Computed values

Calculations on a shorted FeCAP made of (001)-oriented Pca21 ZrO2 and (111)-oriented, titanium-terminated TiN electrodes (8 cation planes thick, rock-salt TiN strained to fit the film, abrupt single-domain model, polarization counted from cubic fluorite, with 1/2 O removed and 1/2 N added for each outermost cation at its top interface, at the top electrode) with RPBE on r²SCAN+rVV10 geometries (remark: the same calculation in r2SCAN+rVV10 missed its lab check; a band edge is near the Fermi level in r2SCAN+rVV10, so carriers may spill into the film; electrons in the film probably pin an interface's barrier; includes any change in the interface's bonding) yield a change in the electron barrier on polarization switching (pointing away from the electrode minus toward it) of 0.69 eV. With r²SCAN+rVV10, we obtain for O2 adsorbed on an α-cristobalite SiO2(101) slab carrying 4.9 Cl per nm² (non-dissociative adsorption, θ = 0.61 nm⁻²) (remark: not checked against measurements) an adsorption energy (negative if bound) of -0.14 eV. Calculations on V(Si)–Te(Si) in diamond cubic Si (charge 0, spin 1, about C3v symmetry, nucleus: Si with 3 Si at 2.35 to 2.37 Å, with the most spin, mean of 3 alike) with r²SCAN on HSE06 geometries (remark: the ground state is unsure) yield a net spin on the atom (in its Voronoi cell) of 0.359 electrons. With HSE06-D3(BJ)//r²SCAN+rVV10, we obtain for the reaction O-SnCl3* + H2O → O-SnCl2(OH)* + HCl (co-reactant's ligand exchange; following O-H* + SnCl4 → O-SnCl3* + HCl; the grafted Sn is bonded to one O and one OH of the surface) on hydroxylated bixbyite In2O3(111) (3.4 bridging OH nm⁻²) (cell cross-section 1.78 nm² parallel to the surface) (remark: not checked against measurements) an adsorption energy before reaction (negative if bound) of -1.02 eV, a reaction energy (from the separated reactants to the separated products) of 0.63 eV, a reaction energy (from the separated reactants to the adsorbed products, before desorption) of 0.13 eV and a desorption energy of the gaseous product of 0.50 eV. Calculations on the recoil ejection of O from the surface of surface-fluorinated monoclinic HfO2(-111) (F areal density 18.3 nm⁻²) (18.95 eV O recoil perpendicular to and away from the surface, site 2.94 Å below the outermost atom, 4 O–Hf surface bonds, cell area 1.31 nm², 0 K, one run) with r²SCAN molecular dynamics yield a rise of the O (at 48.35 fs) of 3.51 Å, a rise of the O (at 66.13 fs) of 4.01 Å, a rise of the O (at 89.08 fs) of 4.51 Å, a rise of the O (at 115.1 fs) of 5.01 Å and a rise of the O (at 142.24 fs) of 5.52 Å. Calculations on the product complex of the gas-phase ligand exchange In(CH3)3 + BBr3 → In(CH3)2Br + BBr2CH3 (singlet) with ωB97X-D3(BJ) yield a B-C distance (bond that the reaction forms) of 1.58 Å and a B-C Mayer bond order (bond that the reaction forms) of 1.28. With r²SCAN+rVV10 on rescaled rev-vdW-DF2 geometries, we obtain for inward diffusion of O at the Si/Ti-terminated C54-TiSi2(131) surface (axes a < b < c, the most weakly bound atom of an adsorbed layer of 9.5 O atoms/nm² (7 per cell), with the others left on the surface, from its most stable site up to 2.15 Å deep to that 2.15 to 4.3 Å deep) (remark: not checked against measurements; a lower route may have been missed; not the effective barrier, as the route passes a lower minimum that would trap the atom) an energy of the saddle point relative to the starting site (without zero-point energy) of 2.48 eV. With LAK on r²SCAN geometries, we obtain for a Zn atom (neighbours O at 1.91, 1.95 and 2.01 Å; nearest metal Zn at 2.84 Å; 1.88 Å from the defect) at an O vacancy with one H 2.8 Å away (charge 0; as H on metal; the missing O was bonded to 1 Ga and 3 Zn; the metals nearest to the vacant site are Zn at 1.9 Å, In at 2.2 Å, Zn at 2.6 Å, Zn at 2.7 Å and Zn at 3.1 Å) in amorphous InGaZnO4 generated with a cooling rate of 3 K/ps (remark: not checked against measurements; a learned potential made the glass; it may ionize in a larger cell; the isotropic part lacks core polarization; this form is never the stable one in HSE06) an isotropic ⁶⁷Zn hyperfine coupling of 241 MHz, a principal ⁶⁷Zn hyperfine value (smallest in size) of 233 MHz, a principal ⁶⁷Zn hyperfine value (middle in size) of 234 MHz and a principal ⁶⁷Zn hyperfine value (largest in size) of 257 MHz. With r²SCAN+rVV10, we obtain for a T-phase (P4mm) BaTiO3 (001) layer between two grounded Pt (001) contacts (17 cation planes thick, ending in BaO, fcc Pt strained to fit the film, abrupt single-domain model, with La in place of all the outermost cations at its top interface, polarized away from the top interface, reached by spontaneous reversal from the opposite polarity, planes counted from the interface that the polarization points away from) (remark: not checked against measurements) an out-of-plane polar cation-anion offset in cation plane 13 of 0.14 Å, an out-of-plane polar cation-anion offset in cation plane 14 of 0.15 Å, an out-of-plane polar cation-anion offset in cation plane 15 of 0.14 Å, an out-of-plane polar cation-anion offset in cation plane 16 of 0.14 Å and an out-of-plane polar cation-anion offset in cation plane 17 of 0.16 Å. Calculations on aqueous-phase scission of the tin–oxygen bond in SnF3-OSn(OH)3 (a molecular model for SnO2) by H2O2 (whose oxygen–oxygen bond stays intact) (3 additional explicit water molecules, 1 M etchant, pathway in which the metal first binds the incoming group) with ωB97M-V/SMD//B3LYP-D4 (remark: this method missed its lab check; the metal has fewer neighbors than in many solids, so may react far more easily than its film; the metal may hold too few waters; ωB97M-V's barriers on metals are below measured ones; forms with a further bridge, which can be much lower, were left out) yield a gas-phase electronic part of the Gibbs energy barrier at 25 °C of 70.6 kJ/mol, a continuum solvation part of the Gibbs energy barrier at 25 °C of -11.3 kJ/mol, a zero-point part of the Gibbs energy barrier at 25 °C of 0.0 kJ/mol, a thermal enthalpy part of the Gibbs energy barrier at 25 °C of 0.2 kJ/mol and an entropic (-TΔS) part of the Gibbs energy barrier at 25 °C of -0.1 kJ/mol. With r²SCAN on r²SCAN+rVV10 geometries, we obtain for the reaction Si-Si + HBr → Si-Br + H-Si of one molecule with one Si-Si bond in hydrogenated amorphous silicon (a-Si:H) containing 10% hydrogen (H12Si108 supercell) (at one 2.33 Å bond selected for its low-energy transition state, attacked Si coordinated to 4 Si, leaving Si to 4 Si at 89°, 111° and 134° to that bond) (remark: not checked against measurements; a learned potential made the glass; some cells of the glass have a lower form) an energy of the molecule beside the bond before it reacts (relative to the free gas and the empty glass) of -0.08 eV. With harmonic transition-state theory on rev-vdW-DF2, we obtain for CH3OH(ad) → CH2OH(ad) + H(ad) on EtCp/Ir(211) (EtCp precoverage 1.6 × 10¹⁴ cm⁻²) (1.82 nm² of surface per periodic cell) (remark: this method missed its lab check on clean surfaces' barriers; the barrier may be too high, as the path starts above the reactants' lowest state) a log10 of the forward rate constant in s⁻¹ (200 °C) of 8.7, a log10 of the forward rate constant in s⁻¹ (300 °C) of 9.4, a log10 of the forward rate constant in s⁻¹ (400 °C) of 9.9 and a log10 of the backward rate constant in s⁻¹ (300 °C, per site at unit coverages) of 2.9.